When MgAg3(100) surface (space group I4/mmm, No. 139) (10.2-Å-thick slab) is calculated with DFT (PBEsol), the N(E) within ~0.2 eV of E_F is 0.391 states/eV per atom.

When V3Ga(010) surface (space group Cmmm, No. 65) (8.3-Å-thick slab) is calculated with DFT (PBE), the N(E) within ~0.2 eV of E_F is 1.006 states/eV per atom.

When Pt2Mo-type VNi2(001) surface (space group Immm, No. 71) (15.0-Å-thick slab) is calculated with DFT (PBE), the N(E) within ~0.2 eV of E_F is 1.085 states/eV per atom.

We ran rev-vdW-DF2 on TiW2(010) surface (space group Cmmm, No. 65) (13.5-Å-thick slab) and found that its N(E) within ~0.2 eV of E_F is 1.056 states/eV per atom.

When the (11-20) surface of SnCSi6 (space group R3m) (11.2 Å film) is calculated with DFT (LDA), the N(E) within ~0.2 eV of E_F is 0.252 states/eV per atom.

When ordered W0.5Mo0.5 (space group Imma, No. 74) is calculated with DFT (PBEsol), the N(E) within ~0.2 eV of E_F is 0.520 states/eV per atom and the ⟨v_F⟩ is 7.290 10⁵ m/s.

When a sheet of NbMoSe4 (space group Cm) (2 layers) is calculated with DFT (PBE), the N(E) within ~0.2 eV of E_F is 0.624 states/eV per atom.

We ran r2SCAN+rVV10 on the (110) surface of Ta2NbC2Si (space group I4mm) (4.4 Å film) and found that its N(E) within ~0.2 eV of E_F is 0.498 states/eV per atom.

When a thin film exposing the (10-10) face of Zn (thickness of about 11 Å, with substitution of the outermost Zn by In) is calculated with DFT (PBEsol), the N(E) within ~0.2 eV of E_F is 0.346 states/eV per atom.

When ScTaPt2(010) surface (space group Amm2, No. 38) (5.8-Å-thick slab) is calculated with DFT (PBEsol), the N(E) within ~0.2 eV of E_F is 0.508 states/eV per atom.

When CaPd2As2(100) surface (space group I4/mmm, No. 139) (8.6-Å-thick slab) is calculated with DFT (PBEsol), the N(E) within ~0.2 eV of E_F is 0.376 states/eV per atom.

When L10 NiFe(110) surface (space group P4/mmm, No. 123) (10.5-Å-thick slab) is calculated with PW91, the N(E) within ~0.2 eV of E_F is 0.835 states/eV per atom, the spin polarization ratio near the Fermi energy is -63.19 % and the largest atomic spin magnetic moment is 2.982 μB.

We ran DFT (PBE) on WMoC(010) surface (space group Pna21, No. 33) (9.1-Å-thick slab) and found that its N(E) within ~0.2 eV of E_F is 0.608 states/eV per atom.

When a thin film exposing the (100) face of CoPd (~8 Å slab cut parallel to {110} of the cubic parent structure, with Cu occupying the outermost Pd sites) is calculated with DFT (PBEsol), the N(E) within ~0.2 eV of E_F is 1.092 states/eV per atom, the spin polarization ratio near the Fermi energy is -71.24 % and the largest atomic spin magnetic moment is 1.996 μB.

We ran DFT (r2SCAN) on RuNiGe4(11-20) surface (space group R-3m, No. 166) (8.1-Å-thick slab) and found that its N(E) within ~0.2 eV of E_F is 0.498 states/eV per atom.

When WC-type WN is calculated with DFT (PBEsol), the N(E) within ~0.2 eV of E_F is 0.491 states/eV per atom and the ⟨v_F⟩ is 7.334 10⁵ m/s.

When Pt2Bi3Sb(0001) surface (space group R-3, No. 148) (7.9-Å-thick slab) is calculated with DFT (PBEsol), the N(E) within ~0.2 eV of E_F is 0.488 states/eV per atom.

When FeB-type HfSi(100) surface (10.2-Å-thick slab) is calculated with DFT (LDA), the N(E) within ~0.2 eV of E_F is 0.497 states/eV per atom.

When C49 HfSi2(001) surface (3.6-Å-thick slab) is calculated with DFT (PBE), the N(E) within ~0.2 eV of E_F is 0.622 states/eV per atom.

When Li3Cd (space group Fm-3m, No. 225) is calculated with r2SCAN+D3(BJ), the N(E) within ~0.2 eV of E_F is 0.411 states/eV per atom and the ⟨v_F⟩ is 8.499 10⁵ m/s.

We ran revPBE+D3(BJ) on 2H-Au(0001) surface (21.9-Å-thick slab) and found that its N(E) within ~0.2 eV of E_F is 0.311 states/eV per atom.

When a thin film exposing the (0001) face of Ru (thickness of about 11 Å, with substitution of the outermost Ru by Mo) is calculated with LDA (VWN), the N(E) within ~0.2 eV of E_F is 1.152 states/eV per atom.

When a two-dimensional structure of NbMoS4 (space group Cm, No. 8) (2-layer) is calculated with r2SCAN+rVV10, the N(E) within ~0.2 eV of E_F is 0.477 states/eV per atom.

When the (101) surface of Ni2B (space group I4/mcm) (6.4 Å film) is calculated with PBE+rVV10L, the N(E) within ~0.2 eV of E_F is 0.654 states/eV per atom.